Calculated properties

crystal, space group, case, functional, result
Be2SeTe, I-42d, -, PBEsol+D3, theoretical band gap 2.07 eV
SnPt3La2, P63/mmc, "In incorporated on the Sn sublattice (In_Sn), substituted fraction x = 1/6", DFT-r2SCAN, density of states within about 0.4 eV of the Fermi level 0.670 states/eV per atom
Al6PAsSb4, P1, "neutral interstitial P (P_i), 48-atom supercell", DFT-r2SCAN, net spin moment of the cell 1 μB; largest spin moment on one atom 0.312 μB
Ge4Se3Te, P21/m, "sheet, number of layers: 1", mBEEF, theoretical smallest direct gap 1.371 eV